Simulation summary

Formula & Space group & System & Theory & Surface energy [J/m2] \\
\hline
AuAg & Pmma & (100) surface, 11.9 Å film & r²SCAN+SOC & 0.90 \\